DFT results

Q: What does r2SCAN meta-GGA give for InGaAlBSb4 [I-4] (remark: doubtful)?
A: The conduction-band effective mass is 0.24 m_0.

Q: What does OFR2 give for BaRaS₆Sr₄ [C2/m, No. 12] (remark: doubtful)?
A: The conduction-band effective mass is 0.45 m_0.

Q: What does WC give for ordered Cs₀.₅Rb₀.₅CaAs [P4mm, No. 99]?
A: The conduction-band effective mass is 0.21 m_0.

Task: estimate the DFT (PBEsol) result for Al₂La₂O₂SSe₃ [Pmc2₁, No. 26].
Answer: conduction-band effective mass 0.65 m_0

Q: What does DFT (PBEsol) give for Ba₂FO₃Y [P4/nmm, No. 129]?
A: The conduction-band effective mass is 0.70 m_0.

Task: estimate the r2SCAN+rVV10 result for Pb2Cd2SeTe3 [Pm] (remark: doubtful).
Answer: conduction-band effective mass 0.24 m_0

Task: estimate the PBEsol+D4 result for Br₆NaRbTe [P312, No. 149].
Answer: conduction-band effective mass 1.08 m_0

Task: estimate the HSE03 result for AsBa₄BiHg₂Sb₂ [Pm, No. 6].
Answer: conduction-band effective mass 0.31 m_0

Q: What does DFT (PBEsol) give for TeSe5 [C2] (remark: doubtful: the gap is so narrow that the bands may be inverted)?
A: The conduction-band effective mass is 0.07 m_0.

Q: What does DFT (PBEsol) give for ordered Li₃Sb₀.₅As₀.₅ [P4/nmm, No. 129] (2:2 superlattice) (remark: doubtful)?
A: The conduction-band effective mass is 0.39 m_0.

Task: estimate the rev-vdW-DF2 result for AgGaSTe [I2₁2₁2₁, No. 24].
Answer: conduction-band effective mass 0.07 m_0

Q: What does HSE06 hybrid DFT give for Cu₂HgS₂Se₂Sn [Fmm2, No. 42]?
A: The conduction-band effective mass is 0.09 m_0.

Task: estimate the HSE12 result for BaSrAg4S4 [C2/m].
Answer: conduction-band effective mass 0.22 m_0

Q: What does PBEsol+D3 give for Br₃F [Cmc2₁, No. 36]?
A: The conduction-band effective mass is 0.47 m_0.

Task: estimate the N12-SX result for YInSTe [R3m].
Answer: conduction-band effective mass 0.98 m_0

Q: What does r2SCAN meta-GGA give for ordered Sn₀.₅Si₀.₅PbO₄ [C2/m, No. 12]?
A: The conduction-band effective mass is 0.16 m_0.

Q: What does AM05 give for ordered Ba₀.₂₅Sr₀.₅Ca₀.₂₅Se₀.₂₅S₀.₇₅ [Pm, No. 6] (remark: doubtful)?
A: The conduction-band effective mass is 0.41 m_0.

Task: estimate the DFT (PBEsol) result for Ca4TeO3 [Pm-3m].
Answer: conduction-band effective mass 0.45 m_0

Task: estimate the r2SCAN meta-GGA result for Al2BiSbO8 [Cmmm].
Answer: conduction-band effective mass 0.24 m_0

Q: What does GLLB-SC give for ordered Cd₀.₂₅Zn₀.₇₅Se₀.₅Te₀.₅ [Cm, No. 8]?
A: The conduction-band effective mass is 0.11 m_0.

Q: What does r2SCAN meta-GGA give for La3Lu3Bi2O6 [Cm]?
A: The conduction-band effective mass is 2.43 m_0.

Task: estimate the rVV10 result for C₄CuN₃ [Ima2, No. 46].
Answer: conduction-band effective mass 2.20 m_0

Task: estimate the r2SCAN+D3(BJ)-ATM result for ordered Mg₀.₅Cd₀.₂₅Zn₀.₂₅Te [Pmm2, No. 25].
Answer: conduction-band effective mass 0.16 m_0

Q: What does mBJ give for Ca₆Se₃Te₂ [C2/m, No. 12] (remark: doubtful)?
A: The conduction-band effective mass is 0.69 m_0.